Calculated properties

- Ba2CdO3 [I4/mmm]: SevenNet-l3i5 (machine-learned potential) E_form -1.95 eV/atom
- zirconium monogermanide (ZrGe) [F-43m]: vdW-DF3-opt1 (remark: doubtful: it includes the strain energy of another functional's geometry) relative energy E_rel (reference: Pnma structure) 1106 meV atom⁻¹
- MoFe2B4 [Immm], -1% biaxial strain in the (001) plane: DFT (PBEsol) DOS within ~0.2 eV of EF 0.528 states/eV per atom, spin polarisation in the vicinity of the Fermi level -61.67 %, maximum local spin moment 0.720 Bohr magnetons, strain energy 3.364 meV atom⁻¹, mean biaxial stress (tension positive) -6.654 GPa
- Al7Nb2Ni2Ta [Cm], under uniaxial strain of +1.5% in the [010] direction: DFT (PBEsol) mean atomic volume 15.0 Å³ per atom
- Bi2GeTe4 [R3m], R3m chemical order, 30% hetero-pairs: HSE06 hybrid DFT calculated band gap Eg 0.35 eV [experiment: Bi2GeTe4 (R-3m): band gap = 0.18 eV]
- Pd5Ru [C2/m], under uniaxial strain of +0.8% in the [100] direction: r2SCAN meta-GGA mean atomic volume 14.7 Å³ per atom
- Bi2Nb3P2Zr [P3m1]: DFT (PBEsol) (remark: without LO-TO splitting) ω_max(Γ) 422 cm⁻¹
- Cs2InCl5 [P4/mmm]: TPSS electron effective mass 0.70 m0
- LuCuO2 [R-3m]: MACE-MPA-0 (machine-learned potential) B0 130 GPa
- O2S2Sr2Zr [I4/mmm]: DFT-LDA refractive index n (λ = 589 nm) 2.737, imaginary refractive index (589 nm) 0.003, refractive index n (λ = 193 nm) 2.299, imaginary refractive index (193 nm) 1.801
- Fe2Ni3Pt [P4/mmm]: DFT (PBEsol) minimum optical phonon frequency ω_min at the Γ point (imaginary modes negative) 84.89 cm⁻¹
- LiBiSi2O6 [R3]: CHGNet 0.3.0 (machine-learned potential) mean atomic volume 9.4 Å³ per atom
- trinickel silicide (Ni3Si) [Fm-3m]: HISS mean atomic volume 10.3 Å³ per atom
- CdPbSe2 [P6_3mc]: DFT-LDA calculated band gap Eg 0.96 eV
- AmOBr, sheet: rev-vdW-DF2+U+SOC magnetization M 1.89 μB per atom
- Mg3Al2P4 [C2/c], at 6 GPa: DFT (PBEsol) calculated band gap Eg 0.99 eV
- Pb2NiO3F [P4/nmm]: HSE06 hybrid DFT magnetization M 0.16 μB per atom
- Al2LaO6Y [Imm2], at 12 gigapascals: DFT (PBEsol) (remark: doubtful) harmonic mean of the directional hole effective masses 1.014 m0
- SrSnN2O8 [C2/m]: DFT (PBEsol) mean atomic volume 11.7 Å³ per atom
- CoNi2Si [F-43m]: SCAN DOS within ~0.2 eV of EF 1.016 states/eV per atom, average Fermi velocity 1.936 10⁵ m/s
- LaSb [Pm-3m], on the lattice of LaAs: r2SCAN meta-GGA mean nearest-neighbour distance 3.240 Å, ⟨dNN⟩ (Sb site, 8-fold coordination) 3.240 Å
- Cd6STe5 [P3m1]: DFT (PBEsol) (remark: without LO-TO splitting) ω_max(Γ) 269 cm⁻¹
- LaRbS2 [P6_3/mmc]: r2SCAN meta-GGA calculated lowest direct bandgap 3.238 eV
- Ca2In [P-62m], on the lattice of Sr2In: HSE06 hybrid DFT DOS within ~0.2 eV of EF 0.498 states/eV per atom, Hill shear modulus 10.91 GPa, isotropic Young's modulus in the Voigt–Reuss–Hill (VRH) scheme 24.78 GPa, stiffness matrix element C11 27.12 GPa, stiffness matrix element C12 5.76 GPa, stiffness matrix element C13 5.91 GPa